Computed values

Formula  Symmetry  Method  Net magnetic moment [μB/atom]
cubic Co7Rh  #225  BEEF-vdW  1.59